Calculated properties

Q: What does PET-MAD-S 1.6 (machine-learned potential) give for Y<sub>2</sub>ZrIr<sub>3</sub> (P4/mmm) ((001) plane strained biaxially by +1%)?
A: The volume is 20 Å³ per atom.

Task: estimate the RS-DDH result for Mg<sub>2</sub>ZrPbO<sub>6</sub> (R3).
Answer: computed band gap 4.4 eV

Q: What does DFT (PBEsol) give for Ca<sub>2</sub>MnS<sub>3</sub> (C2/m) (at 2 GPa)?
A: The volume is 20 Å³ per atom.

Q: What does EAM (force field) give for CoPtPdCu (F-43m)?
A: The lowest optical phonon at the zone centre (negative if imaginary) is 142.8 cm⁻¹.

Task: estimate the DFT-LDA result for dhcp cobalt metal.
Answer: net moment 1.6 μB per atom
When Co (hexagonal) is measured, the saturation moment per atom is 1.715 μB (saturation moment at 0 K).

Q: What does rev-vdW-DF2 give for beta-HgS (F-43m)?
A: The elastic Debye temperature is 150.6 K.
Experiment gives HgS (phase not stated) a Debye temperature of 152 K (calorimetric, extrapolated to 0 K).

Q: What does rev-vdW-DF2 give for C<sub>3</sub>N (Cmmm)?
A: The volume is 13 Å³ per atom.

Q: What does SCAN+rVV10 give for Fe<sub>5</sub>Pt<sub>3</sub> (I4/mmm) (remark: doubtful: it includes the strain energy of another functional's geometry)?
A: The energy of formation is -0.3 eV per atom.

Q: What does PBEsol+DMFT give for Fe<sub>2</sub>PtAl<sub>3</sub> (P4/mmm) (ε_[100] = -1%, uniaxial)?
A: The largest lasting moment of a d shell in the paramagnet is 0.348 μB, the largest instantaneous moment of a d shell is 1.641 μB and the mass enhancement of the quasiparticles is 1.459.

Task: estimate the r2SCAN meta-GGA result for double perovskite Ca<sub>2</sub>LaTaO<sub>6</sub>.
Answer: density 5.882 g/cm³, mean distance to the nearest neighbour 2.100 Å, lattice constant a 5.660 Å, lattice constant b 5.998 Å, lattice constant c 9.967 Å and β of the conventional cell 124.1 °

Q: What does PET-OMat-S (machine-learned potential) give for HfZr<sub>3</sub>Ni<sub>2</sub>Ge<sub>2</sub>Si<sub>2</sub> (Cm) (at 5 GPa)?
A: The volume is 16 Å³ per atom.

Q: What does HSE06 hybrid DFT give for Sr<sub>2</sub>In<sub>3</sub>GaO<sub>8</sub> (R-3m)?
A: The lattice constant a is 6.654 Å, the lattice constant c is 15.75 Å, the density is 5.917 g/cm³ and the mean distance to the nearest neighbour is 2.134 Å.